gaseous GaF3(NHMe2)⁻ (doublet, in loosely held pieces, anion of: (dimethylamine)trifluorogallium) was studied in ωB97X-D3(BJ), where its minimum interatomic separation between Ga and F equals 1.825 Å and its internuclear separation R(Ga–N) equals 3.910 Å.

Within rev-vdW-DF2//PBE0-D3(BJ), the gas-phase reaction RuOF2 → RuOF + F (remark: not checked against measurements; a ground state's spin is unsure) is found to have an enthalpy of reaction at 298 K of 463.5 kJ/mol.

Within PBEsol, interstitial Be in 4H-SiC (P63mc) (in the lowest form on its migration path) (remark: not checked against measurements) is found to have a lowest principal value of the elastic dipole tensor for q = +2, EF = E_VBM (positive = expansive) of -1.7 eV, an intermediate principal value of the elastic dipole tensor (positive = expansive) for charge state +2, Fermi level at the VBM of 7.8 eV and a maximum eigenvalue of the elastic dipole tensor Pij for q = +2 and EF = E_VBM (positive = expansive) of 7.8 eV.

Within r2SCAN+rVV10, a W atom (bonded to O and 4 Cl) of gaseous tetrachlorooxotungsten (WOCl4) (isolated molecule) is found to have a d(W–O) of 1.67 Å and a d(W–Cl) of 2.29 Å.

Within rev-vdW-DF2//r2SCAN+rVV10, the reaction Zr(NMe2)4 → Zr(NMe2)3* + NMe2* (Zr(NMe2)4 = tetrakis(dimethylamido)zirconium) at a full inhibitor layer of (dimethylamino)trimethylsilane (bound by SiMe3(NMe2) + H* → SiC3H9* + C2H7N; 3.0 per nm²) on hydroxylated m-ZrO2(-111) with 4.5 bridging OH/nm² (lateral cell area: 1.33 nm²) (remark: not checked against measurements; a higher saddle may lie on the way; from a constrained structure, not a true saddle) is found to have an energy of the transition state with respect to the separated reactants of 3.11 eV, an activation barrier relative to the adsorbed state of 3.75 eV and a change in transition-state energy on inhibition, inhibited minus uninhibited, most favourable site on each surface of 4.16 eV.

Within LDA on r2SCAN+rVV10 geometries, the short-circuited Ir(111)/Pca2_1-HfO2(001)/Ir(111) heterostructure (film: 8 cation layers, single domain, electrodes: FCC Ir strained to film, interfaces: abrupt, polarization reference: cubic fluorite) (remark: not checked against measurements; the electrode is strained by up to 6.4%) is found to have an E⊥ in the film (normal to the film plane, negative if opposing P) of 0.2 MV/cm.

A Ga atom (neighbours O at 1.88, 1.94, 1.94, 1.97 and 1.98 Å; nearest metal In at 3.01 Å; 3.2 Å from the defect) at interstitial H (charge +1; as a hydroxyl; nearest metals Ga at 2.3 Å, In at 2.5 Å, Ga at 2.7 Å, Ga at 2.8 Å and In at 3.1 Å) in non-crystalline In-Ga oxide of metal composition In:Ga = 1:2 was studied in HSE06 on r2SCAN geometries (remark: such values missed their lab check; a learned potential made the glass), where its ⁷¹Ga quadrupolar coupling constant C_Q equals 22.9 MHz and its electric field gradient asymmetry parameter equals 0.72.

Within r2SCAN with semicore states, an O atom (bonded to 1 Ga and 3 Zn at 1.93 to 2.05 Å) in amorphous In-Ga-Zn-O (In:Ga:Zn = 1:3:6) (quenched structure 3, no defects) (remark: such values missed their lab check; a learned potential made the glass) is found to have a ¹⁷O quadrupole coupling constant (C_Q) of 2.56 MHz.

Within rev-vdW-DF2, the band of the bend of OH bonded to Si (mixed with the Si-O stretch of OH bonded to Si; motion of the slab's own bonds; the higher in wavenumber of 2 such; one mode per cell) at the reacting site after the step O-H* + O-SiMe2(NMe2)* → (O)2SiMe2* + HNMe2 (earlier: SiMe2(NMe2)2 binds at O-H and loses NMe2 as HNMe2) on amorphous SiO2 surface model (OH coverage = 4.1 nm⁻²) (lateral cell size 1.5 nm²) (remark: such values missed their lab check in r2SCAN+rVV10; one small patch, and a learned potential made the glass; the product may have lower forms) is found to have a harmonic wavenumber of 1037 cm-1.

An O atom (bonded to 4 In; 2.63 Å from the defect) at an O vacancy (charge +2; the missing O was bonded to 4 In; nearest metals In at 1.9 Å, In at 2.3 Å, In at 2.6 Å, In at 2.8 Å and In at 3.0 Å) in non-crystalline In2O3 was studied in HSE06 on r2SCAN geometries (remark: such values missed their lab check; a learned potential made the glass), where its ¹⁷O quadrupole coupling constant (C_Q) equals 1.73 MHz.

gaseous C2HF (name: fluoroacetylene) was studied in ωB97M-V without VV10//ωB97X-D3(BJ), where its μ_tot equals 0.65 D and its mean static electronic polarizability volume α′ equals 3.57 Å^3.

The Si-F pair (Si_Hf–F_O) in monoclinic hafnium(IV) oxide (P21/c) (charge state +1, 3-fold coordinated O site, C1 symmetry) was studied in PBEsol at r2SCAN's lattice, where its average distance between the defect Si atom and 2 neighboring O atoms equals 1.737 Å and its smallest bond length r(F–Hf) at the defect centre equals 2.130 Å.

the reaction HO2⁺(g) → O2(g) + H⁺(g) (parent molecule: hydroperoxyl radical) was studied in ωB97M-V//ωB97X-D3(BJ) (remark: not checked against measurements), where its ΔE_diss(0 K) equals 4.27 eV.

polar orthorhombic Hf0.5Zr0.5O2 (space group 29) with cation-site Sb at 12.5% and compensating O vacancies on 3.12% of the O sublattice (zero stress, single Hf14Zr14Sb4O62 SQS, single domain, axis 1 ∥ long axis, axis 3 ∥ P (fluorite reference)) was studied in r2SCAN+rVV10 (remark: functionals disagree widely), where its clamped-ion e33 equals 0.63 C/m2 and its ion-relaxation contribution to e33 equals -2.69 C/m2.

Within PBEsol (partly with r2SCAN force constants) + T-matrix and Boltzmann transport, As on Ga's site in beta-Ga2O3 (C2/m) (octahedral Ga site, charge +2, no free-carrier scattering, 1e20 defects/cm³) (remark: the same calculation in r2SCAN missed its lab check on dopants that give free carriers; the defect's scattering is probably a little low; the longest shear waves are probably too slow) is found to have a mean defect scattering rate of 1 THz phonons of 0.13 ns⁻¹.

Ga-site Ag (Ag_Ga) in wurtzite gallium mononitride (spin state with total moment 1 μB for defect charge -1 and 0 μB for defect charge -2, metastable form of the defect at charge -1) was studied in HSE06 + one-dimensional multiphonon theory (remark: the carrier changes its orbital on the way; from an extrapolated curve; other routes probably dominate; depends on where the coupling is taken; such values missed their lab check badly, and real capture can be far faster), where its direct multiphonon hole capture cross-section at room temperature, charge state -2 equals 4.1e-21 cm², its direct multiphonon hole capture cross-section at 150 K, charge state -2 equals 1.7e-21 cm², its direct multiphonon hole capture cross-section at 450 K, charge state -2 equals 2e-20 cm², its direct multiphonon hole capture coefficient at room temperature for the defect in charge state -2 equals 4.1e-14 cm³/s and its Ea(σp) near 300 K, q = -2 before capture equals 0.07 eV.